According to harmonic transition-state theory on optB88-vdW//rev-vdW-DF2, the surface step SiHCH$_3$(ads) → CH$_3$(ads) + SiH(ads) on CsCl-structured RuSi(110) with mixed Ru/Si termination (remark: the same calculation in rev-vdW-DF2 missed its lab check on barriers) has a log10 of the forward rate coefficient in s⁻¹ at 200 °C of 1.8, a log10 of the forward rate coefficient in s⁻¹ at 300 °C of 3.6, a log10 of the forward rate coefficient in s⁻¹ at 400 °C of 5.0 and a log10 of the reverse rate constant in s⁻¹ at 300 °C, per site at unit coverages of 10.2.
According to DFT-r2SCAN, Zr$_2$Ag (I4/mmm) (cell and coordinates from the r²SCAN meta-GGA) has a (ρ₀λ)_a, constant mean free path of 17.8 ×10⁻¹⁶ Ω m², a ρλ along the c axis at constant λ of 15.6 ×10⁻¹⁶ Ω m² and a product of bulk resistivity and electron mean free path ρ$_{0λ}$ (constant λ, conductivity averaged over directions) of 17.0 ×10⁻¹⁶ Ω m².
At the PBE0-D3(BJ)//ωB97X-D3(BJ) level, the gas-phase ion-pair dissociation e⁻ + CClBr$_2$ → CClBr⁺ + Br⁻ + e⁻ (remark: not checked against measurements) shows a thermochemical threshold E$_{th}$(0 K) of 8.02 eV.
According to LAK on r2SCAN geometries, an O atom (bonded to 4 In; 2.82 Å from the defect) at interstitial H (charge +1; as a hydroxyl; nearest metals In at 2.5 Å, In at 2.6 Å, In at 2.7 Å, In at 2.9 Å and In at 3.0 Å) in amorphous In-Zn-O with In:Zn = 5:1 (remark: such values missed their lab check; a learned potential made the glass) has a ¹⁷O NMR quadrupolar coupling parameter C_Q of 3.30 MHz.